PtMnF6 (R-3) by r²SCAN => ΔH_f -2.1 eV/atom
ZrTl2F6 (P-3m1), at 7.5 GPa by GGA-PBEsol => calculated E_g 4.4 eV
CsLi2N (P1) by LDA (remark: doubtful) => hole eff. mass (directional harmonic avg.) 1.207 m_e
SiS (Cmc21), under biaxial strain of +3% in the (010) plane, other dimensions fixed by r2SCAN+D3(BJ) => softest optical mode frequency at q = 0 (negative if unstable) 46.02 cm-1
HfLaP2 (R-3m), fixed SrHfP2 cell by MS2 => density of electronic states g(E) within roughly 0.2 eV on either side of the Fermi level 0.371 states/eV per atom, ⟨v_F⟩ 6.601 10⁵ m/s
InPbSb (P63mc) by rSCAN (remark: doubtful) => density of electronic states g(E) within roughly 0.2 eV on either side of the Fermi level 0.302 states/eV per atom
Al2GaN3 (P-3m1), under uniaxial strain of +1% in the [11-20] direction by r²SCAN => lattice parameter a 2.900 Å, unit cell dimension c 7.102 Å, mass density 5.287 g/cm3, avg. NN distance r_NN 2.030 Å, shortest Ga–X distance (X in the first shell) 2.078 Å, longest center-to-vertex distance in the Ga coordination polyhedron 2.099 Å
HgAg2SiS2Se2 (C2) by vdW-DF2 => calculated E_g 0.0 eV